| formula | symmetry | system | functional | remark | result | experiment |
|---|---|---|---|---|---|---|
| AlCr | Pnma | - | MGGAC | doubtful | total magnetic moment per atom 0.00 μ_B/atom | - |
| AuPt8 | I4/mmm | substitutional Ga impurity at the Pt site (next to 1 Au and 11 Pt), 1 in 24 | SevenNet-0 (machine-learned potential) | - | substitution energy -1.63 eV | - |
| Ta2C | P-31m | - | DFT-r2SCAN | - | enthalpy of formation -0.67 eV/atom | Ta2C (P-3m1): formation enthalpy -203 kJ/mol (298 K) |
| Ag3Al2Zn4 | C2/m | substitutional Pt impurity at the Ag site (next to 2 Ag, 4 Al and 6 Zn), 1 in 12 | DFT-r2SCAN | - | density of electronic states g(E) within roughly 0.4 eV on either side of the Fermi level 0.265 states/eV per atom | - |